First-principles data

With r2SCAN meta-GGA, we obtain for trigonal Rb2NaSc(BO3)2 (P-3m1, no. 164) an average volume per atom of 13 Å³ per atom.
With r2SCAN+U, we obtain for trigonal NiMnMoO6 (P312, no. 149) a calculated bandgap energy of 2.0 eV.